We ran GGA-PBEsol on Lu2ScTaO7 (Ama2) and found that its average volume per atom is 12.2 A^3/atom.
We ran GGA-PBEsol on the (11-20) PbBaH6 surface (No. 166) (10.9 Å film) and found that its ionisation energy is 4.60 eV.
When a neutral oxygen-site vacancy in rutile HfO2 (24-atom cell, Hf-rich) is calculated with GGA-PBEsol, the formation energy E_f is 1.65 eV.
We ran GGA-PBEsol on Cu3In2YO6 (No. 12) and found that its mean bond length at the Y site for 6-fold coordination is 2.267 Å and its mean bond length at the In site for 6-fold coordination is 2.192 Å.
When the (110) BN surface (No. 216) (12.8 Å film) is calculated with GGA-PBEsol, the electron affinity χ is 4.28 eV. Experiment gives BN (cubic, F-43m) an electron affinity of -0.3 eV.
We ran DFT-LDA on a neutral oxygen-site vacancy in spinel Ga2ZnO4 (No. 227) (28-atom cell, from the pure elements) (remark: doubtful: it includes the strain energy of another functional's geometry) and found that its formation energy E_f is 5.77 eV.
We ran PW91 on a neutral Cd-on-Zn antisite (site 2 of 4) in MgCdZn4O6 (Cm) (36-atom cell, from the pure elements) (remark: doubtful: it includes the strain energy of another functional's geometry) and found that its formation energy E_f is 1.03 eV.
We ran GGA-PBEsol on the (001) delta-TiN surface (19.1 Å film) (remark: doubtful: it includes the strain energy of another functional's geometry) and found that its γ_surf is 1.49 J m-2.